monoclinic CsRb₂Pb₂F₇ in C2/m was studied in r2SCAN meta-GGA, where its absolute value of the nuclear quadrupole coupling constant of rubidium equals 17.0 MHz, its Rb NQR frequency ν_NQR (highest line) equals 8.87 MHz, its principal component of the electric field gradient at the lead site equals -8.28 ×10²¹ V/m² and its electric field gradient asymmetry η at the lead nucleus equals 0.70. Within r2SCAN meta-GGA, tetragonal Ni₂RuRh in I-4m2 is found to have a volume of 12 A^3/atom.